When WMn$_2$Pt (space group P4/mmm) is calculated with PBEsol+DMFT, the maximum PM-phase persistent d-shell moment is 1.038 Bohr magnetons, the maximum short-time (τ = 0) d-shell moment is 2.222 Bohr magnetons and the quasiparticle mass renormalisation is 2.300. When CrB$_3$ (space group R-3m) is calculated with PBEsol+DMFT, the maximum PM-phase persistent d-shell moment is 0.057 Bohr magnetons, the maximum short-time (τ = 0) d-shell moment is 1.847 Bohr magnetons and the quasiparticle mass renormalisation is 1.162. We ran PBEsol+DMFT on Pb$_2$MnTeO$_6$ (space group Fm-3m) (in the unit cell of Ba$_2$MnTeO$_6$) and found that its maximum PM-phase persistent d-shell moment is 4.805 Bohr magnetons and its maximum short-time (τ = 0) d-shell moment is 4.825 Bohr magnetons. When YRhP (space group P-62m) is calculated with PBEsol+DMFT, the maximum PM-phase persistent d-shell moment is 0.122 Bohr magnetons, the maximum short-time (τ = 0) d-shell moment is 1.214 Bohr magnetons and the quasiparticle mass renormalisation is 1.106. When Pb$_2$Fe$_2$OS$_2$F$_2$ (space group I4/mmm) (-3% (001) biaxial strain) is calculated with PBEsol+DMFT, the maximum PM-phase persistent d-shell moment is 3.742 Bohr magnetons and the maximum short-time (τ = 0) d-shell moment is 3.782 Bohr magnetons. When MnInAl2 (space group I4/mmm) is calculated with PBEsol+DMFT, the maximum PM-phase persistent d-shell moment is 2.149 Bohr magnetons and the maximum short-time (τ = 0) d-shell moment is 2.700 Bohr magnetons. When MoPd$_3$ (space group P6$_3$/mmc) is calculated with PBEsol+DMFT, the maximum PM-phase persistent d-shell moment is 0.501 Bohr magnetons, the maximum short-time (τ = 0) d-shell moment is 1.917 Bohr magnetons and the quasiparticle mass renormalisation is 1.296. When CuGeF$_6$ (space group P-1) (-1.5% biaxial strain in (001), no Poisson relaxation) is calculated with PBEsol+DMFT, the maximum PM-phase persistent d-shell moment is 0.971 Bohr magnetons and the maximum short-time (τ = 0) d-shell moment is 0.987 Bohr magnetons. We ran PBEsol+DMFT on V$_2$Al$_3$ (space group C2/m) and found that its maximum PM-phase persistent d-shell moment is 0.214 Bohr magnetons, its maximum short-time (τ = 0) d-shell moment is 1.899 Bohr magnetons and its quasiparticle mass renormalisation is 1.274. We ran PBEsol+DMFT on TiSHBr (space group R3m) and found that its maximum PM-phase persistent d-shell moment is 0.043 Bohr magnetons and its maximum short-time (τ = 0) d-shell moment is 1.506 Bohr magnetons. We ran PBEsol+DMFT on ordered TiTa$_{2.5}$Nb$_{0.5}$ (space group I4/mmm) and found that its maximum PM-phase persistent d-shell moment is 0.250 Bohr magnetons, its maximum short-time (τ = 0) d-shell moment is 1.722 Bohr magnetons and its quasiparticle mass renormalisation is 1.089. When TiAuGa (space group F-43m) is calculated with PBEsol+DMFT, the maximum PM-phase persistent d-shell moment is 0.013 Bohr magnetons and the maximum short-time (τ = 0) d-shell moment is 1.627 Bohr magnetons. We ran PBEsol+DMFT on Sc$_2$MnNiAu$_8$ (space group I4/mmm) and found that its maximum PM-phase persistent d-shell moment is 3.823 Bohr magnetons and its maximum short-time (τ = 0) d-shell moment is 3.919 Bohr magnetons. We ran PBEsol+DMFT on DyRuSi$_3$ (space group I4mm) and found that its maximum PM-phase persistent d-shell moment is 0.042 Bohr magnetons, its maximum short-time (τ = 0) d-shell moment is 1.379 Bohr magnetons and its quasiparticle mass renormalisation is 1.033. When NbCu$_2$ (space group I4/mmm) is calculated with PBEsol+DMFT, the maximum PM-phase persistent d-shell moment is 0.137 Bohr magnetons, the maximum short-time (τ = 0) d-shell moment is 1.762 Bohr magnetons and the quasiparticle mass renormalisation is 1.086. When CdCuOS (space group P4/nmm) (+0.75% biaxial strain in the (100) plane) is calculated with PBEsol+DMFT, the maximum PM-phase persistent d-shell moment is 0.725 Bohr magnetons and the maximum short-time (τ = 0) d-shell moment is 0.881 Bohr magnetons. We ran PBEsol+DMFT on MoS2 (space group R3m) (on the lattice of MoSe2) and found that its maximum PM-phase persistent d-shell moment is 0.000 Bohr magnetons and its maximum short-time (τ = 0) d-shell moment is 1.745 Bohr magnetons. When Co2Fe7 (space group P-31m) is calculated with PBEsol+DMFT, the maximum PM-phase persistent d-shell moment is 0.742 Bohr magnetons, the maximum short-time (τ = 0) d-shell moment is 1.966 Bohr magnetons and the quasiparticle mass renormalisation is 1.866. We ran PBEsol+DMFT on Ti3Ir2Pt (space group P4/mmm) (-1.2% biaxial strain in the (001) plane) and found that its maximum PM-phase persistent d-shell moment is 0.228 Bohr magnetons, its maximum short-time (τ = 0) d-shell moment is 1.600 Bohr magnetons and its quasiparticle mass renormalisation is 1.188. When ZrTiGe (space group P4/nmm) is calculated with PBEsol+DMFT, the maximum PM-phase persistent d-shell moment is 0.314 Bohr magnetons, the maximum short-time (τ = 0) d-shell moment is 1.660 Bohr magnetons and the quasiparticle mass renormalisation is 1.252. When MnSi$_2$ (space group P6$_2$22) is calculated with PBEsol+DMFT, the maximum PM-phase persistent d-shell moment is 0.669 Bohr magnetons, the maximum short-time (τ = 0) d-shell moment is 1.923 Bohr magnetons and the quasiparticle mass renormalisation is 1.815. When FeCo$_3$Pt$_2$ (space group P2/m) is calculated with PBEsol+DMFT, the maximum PM-phase persistent d-shell moment is 2.430 Bohr magnetons and the maximum short-time (τ = 0) d-shell moment is 2.718 Bohr magnetons. We ran PBEsol+DMFT on VAu$_7$ (space group Fm-3m) (in the unit cell of VRh$_7$) and found that its maximum PM-phase persistent d-shell moment is 3.112 Bohr magnetons and its maximum short-time (τ = 0) d-shell moment is 3.350 Bohr magnetons. When Mn$_4$BC (space group I422) is calculated with PBEsol+DMFT, the maximum PM-phase persistent d-shell moment is 0.462 Bohr magnetons, the maximum short-time (τ = 0) d-shell moment is 2.000 Bohr magnetons and the quasiparticle mass renormalisation is 1.562.